Simulation summary

BiGa2Ca (space group P4/mmm) | r²SCAN (remark: metallic, and in good metals electrons carry most of the heat) | bulk over shear modulus: 2.94 | longitudinal sound speed: 3.05 km/s | transverse sound speed: 1.48 km/s | mean sound speed: 1.66 km/s | Debye temperature: 171 K | minimum lattice thermal conductivity: 0.40 W/(m K)
ULiNaBr6 (space group P-31c) | r²SCAN+U | net magnetic moment: 0.2 μB/atom
Rb2PtPo2 (space group Immm) | r²SCAN+rVV10 | nearest neighbours (Pt–Po): 2.74 Å | nearest neighbours (Rb–Po): 3.66 Å
Pd6CrV2 (space group Fmmm) | r²SCAN + SOC | magnetic anisotropy constant: 1.16 MJ/m³ | magnetic anisotropy energy: 0.32 meV per magnetic atom
Ga12CuMg3 (space group P4/mmm) | r²SCAN | formation energy: 0.0 eV/atom
PuAg4F10 (space group I4/m) | r²SCAN+U | volume: 14 Å³/atom
RhSc2As2 (space group P6_3/mmc) | r²SCAN | colour CIELAB (L*): 72 | colour CIELAB (a*): 1 | colour CIELAB (b*): -5 | colour CIELAB (C*): 5
ZnZrHf2N (space group Cmcm) | r²SCAN | colour CIELAB (L*): 76 | colour CIELAB (a*): -1 | colour CIELAB (b*): 6 | colour CIELAB (C*): 6
AuPd8Sb2 (space group Cm) | r²SCAN | electrons per atom (filled shells, Sb 5p): 3.1 | band centre from the Fermi level (filled shells, Sb 5p): -4.61 eV
ZnSr3Ba (space group Pm-3m) | r²SCAN | unscreened plasma energy of free electrons: 2.05 eV | lowest plasmon: 4.08 eV | width of clear window above plasmon: 0.00 eV | plasmonic quality −ε1/ε2 at 633 nm: 0.85 | sunlight absorbed by an opaque piece: 40 % | daylight through a 10 nm film: 55 %
C13H17ClN2O (space group P-1) | r²SCAN+rVV10 | hole mass (at 4° from [10−1]): 3.6 m_e | hole mass (at 21° from the normal to the ac plane): 24 m_e
PdInGa2 (space group Cmcm) | r²SCAN | states at the Fermi level per eV per atom of its element (Pd 4d): 0.13 | states at the Fermi level per eV per atom of its element (In 5s): 0.080 | states at the Fermi level per eV per atom of its element (In 5p): 0.14 | states at the Fermi level per eV per atom of its element (Ga 4s): 0.061 | states at the Fermi level per eV per atom of its element (Ga 4p): 0.25